At the PBEsol level, ZrTi3O8 in No. 121 (remark: doubtful: the cell and its end members may not have kept one structure) shows an E_mix (ref. ZrO2 and TiO2, both P42/nmc) of -4.947 meV/atom.
According to LDA, ZrTiO4 in No. 88 (remark: doubtful: it includes the strain energy of another functional's geometry) has an E_mix (ref. ZrO2 and TiO2, both P42/nmc) of -48.94 meV/atom.
At the PBE level, Zr3TiO8 in No. 121 shows an E_mix (ref. ZrO2 and TiO2, both P42/nmc) of -29.37 meV/atom.